{"formula": "reaction RuCp(CO)* → Ru(CO)* + (Cp)* on Ru(0001)", "xc": "optB88-vdW//rev-vdW-DF2", "remark": "this method puts whole depositions too far uphill", "surface reaction energy ΔE, each adsorbate in its own cell [eV]": 0.17}